formula; case; method; remark; threshold recoil energy (at which the Si leaves as SiO(OH)2) [eV]
Si0.5Ge0.5(100)-(2×1) with one H on each dimer atom, then O added at 13.1 per nm²; recoil ejection of Si(OH)2 from the surface, kick along the outward normal to the group Si(OH)2 as a whole, which has 2 Si-O bonds to the surface and whose Si lies 1.80 Å below the highest atom, 1.22 nm² cell at 0 K; r²SCAN molecular dynamics; "not checked against measurements; may be off, as the trajectory didn't conserve energy well; the threshold for a recoil of one of its atoms alone could be quite different"; 11.9